Calculated properties

## O/Ru(10-15) adlayer system with atomic O, slab cell with a surface area of 1.35 nm²
RPBE//rev-vdW-DF2 results
remark: the surface itself rearranges
mean energy of formation per adsorbate from O$_2$(g) at 21.4 per nm²: -1.27 eV

## adlayer of MoCp on Si-terminated tetragonal MoSi2(112), slab cell with a surface area of 1.65 nm²
r2SCAN+rVV10//rev-vdW-DF2 results
remark: not checked against measurements; a forced packing, past saturation
E$_f$ per adsorbate at 4.2 nm⁻² (average, referenced to Mo(s), CH$_4$(g) and H$_2$(g)): 4.90 eV
E$_f$ per adsorbate at 4.8 nm⁻² (average, referenced to Mo(s), CH$_4$(g) and H$_2$(g)): 5.49 eV

## an adlayer of atomic O on Co/Si-terminated CoSi2(110), 1.21 nm² cell
RPBE//rev-vdW-DF2 results
remark: not checked against measurements
mean energy of formation per adsorbate from O$_2$(g) at 0.8 per nm²: -3.33 eV
mean energy of formation per adsorbate from O$_2$(g) at 2.5 per nm²: -3.31 eV
mean energy of formation per adsorbate from O$_2$(g) at 4.9 per nm²: -3.29 eV

## HCOO-covered Mo(111), slab cell with a surface area of 1.2 nm²
RPBE//rev-vdW-DF2 results
coverage-dependent average formation energy per adsorbate, θ = 0.8 nm⁻², relative to H$_2$O, CH$_4$ and H$_2$ in the gas phase: 0.62 eV
coverage-dependent average formation energy per adsorbate, θ = 2.5 nm⁻², relative to H$_2$O, CH$_4$ and H$_2$ in the gas phase: 0.58 eV
coverage-dependent average formation energy per adsorbate, θ = 5.0 nm⁻², relative to H$_2$O, CH$_4$ and H$_2$ in the gas phase: 0.64 eV
coverage-dependent average formation energy per adsorbate, θ = 5.8 nm⁻², relative to H$_2$O, CH$_4$ and H$_2$ in the gas phase: 0.72 eV
coverage-dependent average formation energy per adsorbate, θ = 7.5 nm⁻², relative to H$_2$O, CH$_4$ and H$_2$ in the gas phase: 1.14 eV
coverage-dependent average formation energy per adsorbate, θ = 8.3 nm⁻², relative to H$_2$O, CH$_4$ and H$_2$ in the gas phase: 1.49 eV

## adsorbed layer of fluorine atoms on the Si termination of C49-TiSi$_2$(021) (lattice constants a < c < b), slab cell with a surface area of 1.36 nm²
optB88-vdW//rev-vdW-DF2 results
remark: not checked against measurements; the surface itself rearranges; at best metastable in rev-vdW-DF2; may be far too high, as forms that rebuild the surface were set aside
mean energy of formation per adsorbate from F$_2$(g) at 22.1 per nm²: -3.87 eV